According to r2SCAN+rVV10 shifted to the HSE06 gap, monoclinic CsAgZnCl4 (P21/m, no. 11) has a photon energy hν at the 1 per micron onset of direct absorption of 5.14 eV, a theoretical absorption threshold measured from the band-gap energy of 0.59 eV, a photon energy hν at the 10 per micron onset of direct absorption of 6.04 eV, a direct-transition absorption coefficient α(589 nm) of 0.00 per μm and an ideal solar conversion efficiency of a 0.5 micron thick PV cell without phonon-assisted absorption of 0.0 %.

At the r2SCAN shifted to the HSE06 gap level, LiScF4 (I41/a) shows a photon energy hν at the 1 per micron onset of direct absorption of 8.89 eV, a theoretical absorption threshold measured from the band-gap energy of 0.04 eV, a photon energy hν at the 10 per micron onset of direct absorption of 8.99 eV, a direct-transition absorption coefficient α(589 nm) of 0.00 per μm and an ideal solar conversion efficiency of a 0.5 micron thick PV cell without phonon-assisted absorption of 0.0 %.

According to r2SCAN shifted to the HSE06 gap with spin–orbit coupling, monoclinic MgAtBr (C2/m, no. 12) has a photon energy hν at the 1 per micron onset of direct absorption of 2.98 eV, a theoretical absorption threshold measured from the band-gap energy of 0.12 eV, a photon energy hν at the 10 per micron onset of direct absorption of 4.23 eV, a direct-transition absorption coefficient α(589 nm) of 0.00 per μm and an ideal solar conversion efficiency of a 0.5 micron thick PV cell without phonon-assisted absorption of 4.5 %.

According to r2SCAN+rVV10 shifted to the HSE06 gap, triclinic C9H18N4O2 (P-1, no. 2) has a photon energy hν at the 1 per micron onset of direct absorption of 5.58 eV, a theoretical absorption threshold measured from the band-gap energy of 0.08 eV, a photon energy hν at the 10 per micron onset of direct absorption of 6.39 eV, a direct-transition absorption coefficient α(589 nm) of 0.00 per μm and an ideal solar conversion efficiency of a 0.5 micron thick PV cell without phonon-assisted absorption of 0.0 %.

At the r2SCAN+U shifted to the HSE06 gap level, CaMn(SeO4)2 (I-4m2) shows a photon energy hν at the 1 per micron onset of direct absorption of 5.65 eV, a theoretical absorption threshold measured from the band-gap energy of 0.70 eV, a photon energy hν at the 10 per micron onset of direct absorption of 6.18 eV, a direct-transition absorption coefficient α(589 nm) of 0.00 per μm and an ideal solar conversion efficiency of a 0.5 micron thick PV cell without phonon-assisted absorption of 0.0 %.

At the r2SCAN shifted to the HSE06 gap level, monoclinic MgZnS2 (Cm, no. 8) shows a photon energy hν at the 1 per micron onset of direct absorption of 3.86 eV, a theoretical absorption threshold measured from the band-gap energy of 0.02 eV, a photon energy hν at the 10 per micron onset of direct absorption of 4.89 eV, a direct-transition absorption coefficient α(589 nm) of 0.00 per μm and an ideal solar conversion efficiency of a 0.5 micron thick PV cell without phonon-assisted absorption of 0.1 %.

According to r2SCAN+U shifted to the HSE06 gap, monoclinic Sr3BiMnO6 (P21/c, no. 14) has a photon energy hν at the 1 per micron onset of direct absorption of 3.35 eV, a theoretical absorption threshold measured from the band-gap energy of 0.47 eV, a photon energy hν at the 10 per micron onset of direct absorption of 4.89 eV, a direct-transition absorption coefficient α(589 nm) of 0.00 per μm and an ideal solar conversion efficiency of a 0.5 micron thick PV cell without phonon-assisted absorption of 1.8 %.

At the r2SCAN shifted to the HSE06 gap level, orthorhombic Dy3BiO7 (Cmcm, no. 63) (remark: 4f levels left out) shows a photon energy hν at the 1 per micron onset of direct absorption of 3.06 eV, a theoretical absorption threshold measured from the band-gap energy of 0.32 eV, a photon energy hν at the 10 per micron onset of direct absorption of 3.77 eV, a direct-transition absorption coefficient α(589 nm) of 0.00 per μm and an ideal solar conversion efficiency of a 0.5 micron thick PV cell without phonon-assisted absorption of 3.4 %.

According to r2SCAN shifted to the HSE06 gap, trigonal YInTeO6 (P312, no. 149) has a photon energy hν at the 1 per micron onset of direct absorption of 4.91 eV, a theoretical absorption threshold measured from the band-gap energy of 0.28 eV, a photon energy hν at the 10 per micron onset of direct absorption of 5.71 eV, a direct-transition absorption coefficient α(589 nm) of 0.00 per μm and an ideal solar conversion efficiency of a 0.5 micron thick PV cell without phonon-assisted absorption of 0.0 %.

At the r2SCAN+U+rVV10 shifted to the HSE06 gap level, rhombohedral Mn3GeCl8 (R-3m, no. 166) shows a photon energy hν at the 1 per micron onset of direct absorption of 4.63 eV, a theoretical absorption threshold measured from the band-gap energy of 0.29 eV, a photon energy hν at the 10 per micron onset of direct absorption of 4.79 eV, a direct-transition absorption coefficient α(589 nm) of 0.00 per μm and an ideal solar conversion efficiency of a 0.5 micron thick PV cell without phonon-assisted absorption of 0.0 %.

According to r2SCAN+rVV10 shifted to the HSE06 gap, hcp argon has a photon energy hν at the 1 per micron onset of direct absorption of 10.41 eV, a theoretical absorption threshold measured from the band-gap energy of 0.00 eV, a photon energy hν at the 10 per micron onset of direct absorption of 10.91 eV, a direct-transition absorption coefficient α(589 nm) of 0.00 per μm and an ideal solar conversion efficiency of a 0.5 micron thick PV cell without phonon-assisted absorption of 0.0 %.

At the r2SCAN+U shifted to the HSE06 gap level, CrVMoO7 (P-1) shows a photon energy hν at the 1 per micron onset of direct absorption of 3.82 eV, a theoretical absorption threshold measured from the band-gap energy of 0.06 eV, a photon energy hν at the 10 per micron onset of direct absorption of 4.03 eV, a direct-transition absorption coefficient α(589 nm) of 0.00 per μm and an ideal solar conversion efficiency of a 0.5 micron thick PV cell without phonon-assisted absorption of 0.2 %.

At the r2SCAN shifted to the HSE06 gap level, TlAlV2O8 (C2/m) shows a photon energy hν at the 1 per micron onset of direct absorption of 3.97 eV, a theoretical absorption threshold measured from the band-gap energy of 0.44 eV, a photon energy hν at the 10 per micron onset of direct absorption of 4.54 eV, a direct-transition absorption coefficient α(589 nm) of 0.00 per μm and an ideal solar conversion efficiency of a 0.5 micron thick PV cell without phonon-assisted absorption of 0.1 %.

At the r2SCAN+rVV10 shifted to the HSE06 gap level, trigonal Ac2TeS2 (P-3m1, no. 164) shows a photon energy hν at the 1 per micron onset of direct absorption of 3.69 eV, a theoretical absorption threshold measured from the band-gap energy of 0.60 eV, a photon energy hν at the 10 per micron onset of direct absorption of 3.94 eV, a direct-transition absorption coefficient α(589 nm) of 0.00 per μm and an ideal solar conversion efficiency of a 0.5 micron thick PV cell without phonon-assisted absorption of 0.6 %.

At the r2SCAN+rVV10 shifted to the HSE06 gap level, trigonal Rb2GdYS4 (P-3m1, no. 164) shows a photon energy hν at the 1 per micron onset of direct absorption of 3.71 eV, a theoretical absorption threshold measured from the band-gap energy of 0.43 eV, a photon energy hν at the 10 per micron onset of direct absorption of 3.92 eV, a direct-transition absorption coefficient α(589 nm) of 0.00 per μm and an ideal solar conversion efficiency of a 0.5 micron thick PV cell without phonon-assisted absorption of 0.9 %.

According to r2SCAN+rVV10 shifted to the HSE06 gap, C13H18N2O5 (P21) has a photon energy hν at the 1 per micron onset of direct absorption of 4.71 eV, a theoretical absorption threshold measured from the band-gap energy of 0.02 eV, a photon energy hν at the 10 per micron onset of direct absorption of 4.75 eV, a direct-transition absorption coefficient α(589 nm) of 0.00 per μm and an ideal solar conversion efficiency of a 0.5 micron thick PV cell without phonon-assisted absorption of 0.0 %.

According to r2SCAN+rVV10 shifted to the HSE06 gap, monoclinic SiSe2 (silicon diselenide) (P21/c, no. 14) has a photon energy hν at the 1 per micron onset of direct absorption of 3.44 eV, a theoretical absorption threshold measured from the band-gap energy of 0.34 eV, a photon energy hν at the 10 per micron onset of direct absorption of 3.86 eV, a direct-transition absorption coefficient α(589 nm) of 0.00 per μm and an ideal solar conversion efficiency of a 0.5 micron thick PV cell without phonon-assisted absorption of 1.5 %.

At the r2SCAN shifted to the HSE06 gap level, monoclinic Cs3HfF7 (Cm, no. 8) shows a photon energy hν at the 1 per micron onset of direct absorption of 8.31 eV, a theoretical absorption threshold measured from the band-gap energy of 0.71 eV, a photon energy hν at the 10 per micron onset of direct absorption of 9.53 eV, a direct-transition absorption coefficient α(589 nm) of 0.00 per μm and an ideal solar conversion efficiency of a 0.5 micron thick PV cell without phonon-assisted absorption of 0.0 %.

According to r2SCAN shifted to the HSE06 gap with spin–orbit coupling, rhombohedral LaIBrF (R3m, no. 160) has a photon energy hν at the 1 per micron onset of direct absorption of 3.75 eV, a theoretical absorption threshold measured from the band-gap energy of 0.08 eV, a photon energy hν at the 10 per micron onset of direct absorption of 4.36 eV, a direct-transition absorption coefficient α(589 nm) of 0.00 per μm and an ideal solar conversion efficiency of a 0.5 micron thick PV cell without phonon-assisted absorption of 0.4 %.

According to r2SCAN+U shifted to the HSE06 gap, CsCaUCl6 (P-31c) has a photon energy hν at the 1 per micron onset of direct absorption of 3.41 eV, a theoretical absorption threshold measured from the band-gap energy of 0.01 eV, a photon energy hν at the 10 per micron onset of direct absorption of 3.75 eV, a direct-transition absorption coefficient α(589 nm) of 0.00 per μm and an ideal solar conversion efficiency of a 0.5 micron thick PV cell without phonon-assisted absorption of 1.3 %.

At the r2SCAN+U shifted to the HSE06 gap level, trigonal KCoRhF6 (P312, no. 149) shows a photon energy hν at the 1 per micron onset of direct absorption of 4.35 eV, a theoretical absorption threshold measured from the band-gap energy of 0.09 eV, a photon energy hν at the 10 per micron onset of direct absorption of 5.88 eV, a direct-transition absorption coefficient α(589 nm) of 0.00 per μm and an ideal solar conversion efficiency of a 0.5 micron thick PV cell without phonon-assisted absorption of 0.0 %.

According to r2SCAN shifted to the HSE06 gap, tetragonal PmCuOS (P4/nmm, no. 129) (remark: 4f levels left out) has a photon energy hν at the 1 per micron onset of direct absorption of 2.90 eV, a theoretical absorption threshold measured from the band-gap energy of 0.06 eV, a photon energy hν at the 10 per micron onset of direct absorption of 3.73 eV, a direct-transition absorption coefficient α(589 nm) of 0.00 per μm and an ideal solar conversion efficiency of a 0.5 micron thick PV cell without phonon-assisted absorption of 5.4 %.

According to r2SCAN+rVV10 shifted to the HSE06 gap, hexagonal K2Pb3(CO3)3F2 (P63/mmc, no. 194) has a photon energy hν at the 1 per micron onset of direct absorption of 5.22 eV, a theoretical absorption threshold measured from the band-gap energy of 0.59 eV, a photon energy hν at the 10 per micron onset of direct absorption of 5.32 eV, a direct-transition absorption coefficient α(589 nm) of 0.00 per μm and an ideal solar conversion efficiency of a 0.5 micron thick PV cell without phonon-assisted absorption of 0.0 %.

At the r2SCAN+rVV10 shifted to the HSE06 gap level, triclinic C13H18N4O3S (P-1, no. 2) shows a photon energy hν at the 1 per micron onset of direct absorption of 3.36 eV, a theoretical absorption threshold measured from the band-gap energy of 0.01 eV, a photon energy hν at the 10 per micron onset of direct absorption of 3.40 eV, a direct-transition absorption coefficient α(589 nm) of 0.00 per μm and an ideal solar conversion efficiency of a 0.5 micron thick PV cell without phonon-assisted absorption of 1.8 %.